First-principles data

1. gas-phase reaction Ru(cyclo[CHCHCHCHN])(EtCp) + Si(NH2)4 → Ru(NHSi(NH2)3)(EtCp) + cyclo[CHCHCHCHNH], second reactant: a molecular model of an amino group; surface modeled: silicon nitride: PBE0-D3(BJ)//ωB97X-D3(BJ) (remark: not checked against measurements; the saddle lies below the separated products; another of the model's groups binds in the highest saddle, which may lie too low) activation enthalpy ΔH‡ at 298 K for the singlet pathway from isolated reactants 83.2 kJ/mol
2. the gas-phase reaction GaCl2(NHMe) → GaHCl2 + HN=CH2: CCSD(T)//PBE0-D3(BJ) (remark: not checked against measurements) Δ‡H at 298 K (one step) 184.8 kJ/mol
3. gas-phase reaction HfCpCl3 + cyclo[OSiH2OSiH2] → Hf(OSiH2OSiH2Cl)CpCl2, second reactant: a molecular model of a siloxane ring of two Si; surface modeled: silica: PBE0-D3(BJ)//ωB97X-D3(BJ) (remark: not checked against measurements) activation enthalpy ΔH‡ at 298 K for the singlet pathway from isolated reactants -40.2 kJ/mol
4. gas-phase reaction Se(NEt2)2 → SeH(NEt2) + EtN=CHMe: ωB97M(2)//PBE0-D3(BJ) (remark: not checked against measurements) Δ‡H at 298 K (one step) 207.8 kJ/mol
5. gas-phase reaction SiPh(OMe)3 + NH3 → Si(NH2)(OMe)3 + C6H6: ωB97M-V//PBE0-D3(BJ) (remark: not checked against measurements; the barrier from the reactants' complex may be much higher) enthalpy of activation, ΔH‡, at T = 298 K for a single step, with separated reactants as the zero of enthalpy 185.0 kJ/mol, G_TS − ΣG(separated reactants) at 298 K and 1 bar, one step 236 kJ/mol, G_TS − ΣG(separated reactants) at 500 K and 1 bar, one step 269 kJ/mol, G_TS − ΣG(separated reactants) at 700 K and 1 bar, one step 301 kJ/mol
6. gas-phase reaction Hacac → CH3CCC(CH3)O + H2O, Hacac: acetylacetone (enol): ωB97M(2)//PBE0-D3(BJ) (remark: the same calculation in ωB97M-V missed its lab check on main-group barriers) one-step enthalpy of activation, 298 K 370.2 kJ/mol
7. homogeneous gas-phase protolytic reaction between Pt(CH3)2(CO)2 and HCl producing Pt(CH3)Cl(CO)2 and CH4: r²SCAN-D4//ωB97X-D3(BJ) (remark: the same calculation in ωB97M-V missed its lab check on activation energies) activation enthalpy ΔH‡ at 298 K for the singlet pathway from isolated reactants 67.3 kJ/mol
8. gas-phase oxidative addition of SiH2Cl2 to W(CO)5 to form W(SiH2Cl)Cl(CO)5: PW6B95-D3(BJ)//ωB97X-D3(BJ) (ωB97X-V for some structures) (remark: the same calculation in ωB97M-V missed its lab check on activation energies) activation enthalpy ΔH‡ at 298 K for the singlet pathway from isolated reactants -7.2 kJ/mol
9. gas-phase reaction W(NtBu)2(NMe2)2 + H2O → W(NtBu)2(NMe2)(OH) + HNMe2: r²SCAN-D4//PBE0-D3(BJ) (remark: not checked against measurements; the barrier from the reactants' complex may be much higher) enthalpy of activation, ΔH‡, at T = 298 K for a single step, with separated reactants as the zero of enthalpy 11.4 kJ/mol
10. gas-phase reaction TiH(OiPr)3 → Ti(OiPr)2 + iPrOH: ωB97M(2)//PBE0-D3(BJ) (remark: not checked against measurements; the saddle lies below the separated products; the program warned about an electronic state; the products need a change of spin) Δ‡H at 298 K (one step) 240.6 kJ/mol
11. gas-phase reaction TiCp2Cl2 + HF → TiCpFCl2 + CpH: ωB97M(2)//PBE0-D3(BJ) (remark: not checked against measurements; the barrier from the reactants' complex may be much higher) enthalpy of activation, ΔH‡, at T = 298 K for a single step, with separated reactants as the zero of enthalpy 144.5 kJ/mol
12. gas-phase reaction Si2H6 + HF → SiH2(SiH3)F + H2: ωB97M(2)//PBE0-D3(BJ) (remark: not checked against measurements; the barrier from the reactants' complex may be much higher) enthalpy of activation, ΔH‡, at T = 298 K for a single step, with separated reactants as the zero of enthalpy 135.5 kJ/mol